HSE06 hybrid DFT run on In_Si point defect close to the interface of amorphous SiO2 on amorphous InGaZnO4, a-SiO2 side, 2.1 Å from interface 2, site with 4 O nearest neighbors (remark: one site in one model; this method missed its lab check) finished: 17O isotropic hyperfine interaction at the main spin-bearing atom, charge state 0 = -80.7 MHz
HSE06 hybrid DFT run on oxygen interstitial close to the amorphous HfO2/amorphous InGaZn4O7 interface, 1.6 Å into amorphous HfO2 from interface 2, bonded to 1 O at charge +2 and to 1 Hf + 1 In + 2 Zn at charge -2 (remark: one site in one model; its depth differs with its charge; this method missed its lab check) finished: 17O isotropic hyperfine interaction at the main spin-bearing atom, charge state +1 = -48.2 MHz
HSE06 hybrid DFT run on oxygen interstitial close to the amorphous HfO2/amorphous SiO2 interface, 1.3 Å deep in a-HfO2 from interface 1, 3 Hf bonded in charge state +1, 1 Hf + 1 Si bonded in charge state -2 (remark: one site in one model; the defect moves or rebonds away from this site; this method missed its lab check) finished: 17O isotropic hyperfine interaction at the main spin-bearing atom, charge state +1 = -44.5 MHz
HSE06 hybrid DFT run on near-interfacial C DB (three back bonds to Si) with added O in a stack of SiO2 on {0001}-oriented 4H-SiC, 1.0 Å into the 4H-SiC from its (000-1) carbon-face interface with SiO2 (interface 2) (remark: one site in one model; this method missed its lab check) finished: 17O isotropic hyperfine interaction at the main spin-bearing atom, charge state 0 = -42.1 MHz